formula  space group  system  method  mean radial shift ⟨Δr⟩ of the defect's first neighbours (negative if inward) [Å]  largest atomic shift in the host crystal [Å]
L10 NiCu  P4/mmm  neutral Ni-on-Cu antisite, 32-atom cell  DFT (PBEsol)  -0.012  0.018
indium gallium aluminum arsenide InGa2Al2As5  Imm2  neutral antisite In on the As sublattice (In_{As}) (next to 2 Ga and 2 In), 30-atom cell  DFT-LDA  0.093  0.173
Ru  Fm-3m  neutral Ru vacancy, 27-atom cell  DFT (PBEsol)  0.027  0.027
antifluorite Na2S  Fm-3m  neutral S-site vacancy (V_{S}), 48-atom cell  DFT (PBE)  0.038  0.038
Cd2HgS2Se  P3m1  neutral antisite Cd on the Hg sublattice (Cd_{Hg}), 24-atom cell  DFT (PBE)  -0.029  0.034
Al2AsSb  P-4m2  neutral Sb-site vacancy (V_{Sb}), 32-atom cell  DFT (PBEsol)  -0.471  0.660
TaMoSSe3  P3m1  neutral Se-site vacancy (V_{Se}) (site 2 of 3), 24-atom cell  PBE+D3(BJ)  0.161  0.377
SnGeO4  Pnc2  neutral O-site vacancy (V_{O}) (next to 1 Ge and 2 Sn), 24-atom cell  DFT (PBE)  -0.057  0.386